Simulation summary

At the PET-OMat-S (machine-learned potential) level, a Si-on-As substitution (site 2 of 6) in In₆GaPAs₆ (Cm) (1 in every 18 substituted) shows a substitution energy of 1.37 eV. At the r2SCAN meta-GGA level, RuCoNi₂Al₄ (P4/mmm) shows a density of states within about 0.4 eV of the Fermi level of 0.268 states/eV per atom, a spin polarisation near the Fermi level of 18.19 % and a largest spin moment on one atom of 1.045 μB. According to rVV10, Zr₂Sn₄S₅ClSe₆ (P3m1) (middle impurity pair) has an interaction energy of the pair (negative for attraction) of 0.354 eV. According to HSE06 hybrid DFT, a Nb-on-Ta substitution in TiTaMoAl (P4mm) (1 in every 8 substituted) (remark: doubtful: it includes the strain energy of another functional's geometry) has a substitution energy of 0.01 eV. According to vdW-DF-C09, the (001) surface plane of Ca₃InN₃ (Cmcm) (d_slab = 12.5 Å) (remark: doubtful: it includes the strain energy of another functional's geometry) has a surface energy of 0.89 J/m². According to r²SCAN+SOC, the (010) surface plane of BaCaSn (Pnma) (d_slab = 10.5 Å) (remark: doubtful: it includes the strain energy of another functional's geometry) has a surface energy of 0.67 J/m². At the DFT-LDA level, a N-on-As substitution in In₂AsSb (P4/nmm) (1 in every 8 substituted) shows a density of states within about 0.4 eV of the Fermi level of 0.370 states/eV per atom. According to HSE06 hybrid DFT, a neutral Ge vacancy (site 2 of 2) in Ti2Pt2GeSi (R3m) (48-atom cell) (remark: doubtful) has a net spin moment of the cell of 0.500 μB and a largest spin moment on one atom of 0.150 μB.